{"compound": "GdMnNi2Cu2", "space_group": "Cmmm, No. 65", "method": "DFT-r2SCAN", "formation energy from the elements [eV atom⁻¹]": -0.24}
{"compound": "TlAgAlOF5", "space_group": "Imma, No. 74", "method": "r2SCAN+rVV10", "volume [Å³ per atom]": 14.8}